Computed values

Formula	Case	Functional	Remark	Result
α-cristobalite SiO2(101) with 4.9 F atoms per nm²	ligand transfer F* + HCl → Cl* + HF, which hands Cl to a top Si atom (originally bonded to 3 O and 1 F), 1.63 nm² cell	r²SCAN+rVV10	this method missed its lab check on barriers	E(TS) − E(adsorbed state) 1.77 eV; transition state energy with respect to the separated reactants 1.56 eV; barrier for the reverse step, starting from the adsorbed products 1.26 eV; highest overall barrier between any state and a later state, with the desorption step counted 1.77 eV
Si(111) whose top-layer Si atoms each carry one H	etch step (*Si)GeH3 → *SiH + GeH2(g) (GeH2 leaving), 1.15 nm² cell	HSE06-D3(BJ)//r²SCAN+rVV10	r2SCAN+rVV10 missed its lab check on barriers; a lower path may exist; the products lie above the transition state; the saddle covers only part of the step	E_act 1.52 eV; highest overall barrier between any state and a later state, with the desorption step counted 2.34 eV